DFT results

Crystal, Space group, Method, Result
Tl3AgMn2Cl9, "P-3m1, trigonal", r²SCAN+U+rVV10, "per-atom electron population of the occupied Tl(6s) states 2.0; thallium 6s band centre (filled states only, Fermi level at zero) -3.94 eV; per-atom electron population of the occupied Tl(6p) states 0.7; per-atom electron population of the occupied Ag(4d) states 9.7; silver 4d band centre (filled states only, Fermi level at zero) -3.04 eV; per-atom electron population of the occupied Mn(3d) states 5.1"
La3Zn, "P4/mmm, tetragonal", r2SCAN meta-GGA, "per-atom electron population of the occupied La(5d) states 2.4; lanthanum 5d band centre (filled states only, Fermi level at zero) -1.00 eV; per-atom electron population of the occupied La(4f) states 0.1; lanthanum 4f band centre (filled states only, Fermi level at zero) -0.67 eV; per-atom electron population of the occupied Zn(3d) states 9.9; zinc 3d band centre (filled states only, Fermi level at zero) -7.13 eV"
TlUF5, "P21/c, monoclinic", r²SCAN+U, per-atom electron population of the occupied U(5f) states 2.6; U 5f-band center vs. VBM (occupied states) -1.10 eV; per-atom electron population of the occupied F(2p) states 5.5; F 2p-band center vs. VBM (occupied states) -4.65 eV
Sr2LaAu, "Amm2, orthorhombic", r2SCAN meta-GGA, "per-atom electron population of the occupied La(5d) states 2.5; lanthanum 5d band centre (filled states only, Fermi level at zero) -1.68 eV; per-atom electron population of the occupied La(4f) states 0.1; lanthanum 4f band centre (filled states only, Fermi level at zero) -2.43 eV; per-atom electron population of the occupied Au(5d) states 9.6; gold 5d band centre (filled states only, Fermi level at zero) -5.02 eV"